compound; space group; method; result
Cs3Cr2I9; No. 167; r2SCAN+U+rVV10; "electric field gradient V_zz at Cs 3.27 ×10²¹ V/m²; Cs quadrupolar asymmetry parameter η_Q 0.04; magnitude of the Cs quadrupole coupling constant 0.271 MHz; highest NQR transition frequency for Cs 0.058 MHz; electric field gradient V_zz at Cr -0.005 ×10²¹ V/m²; Cr quadrupolar asymmetry parameter η_Q 0.00"
Ni4AgAl5; No. 123; DFT-r2SCAN; "minimum Ni–Al interatomic distance 2.46 Å; minimum Ag–Al interatomic distance 2.82 Å"
BiInS2; No. 15; r2SCAN+rVV10; "magnitude of the In quadrupole coupling constant 139 MHz; highest NQR transition frequency for In 22.9 MHz; electric field gradient V_zz at S 3.37 ×10²¹ V/m²; S quadrupolar asymmetry parameter η_Q 0.53; magnitude of the S quadrupole coupling constant 5.66 MHz; highest NQR transition frequency for S 2.96 MHz"
Cs2NiRh2Se4; No. 69; r2SCAN+rVV10; "hole effective mass along the a axis 4.2 m0; hole effective mass along the b axis 10 m0; hole eff. mass (c direction) 22 m0"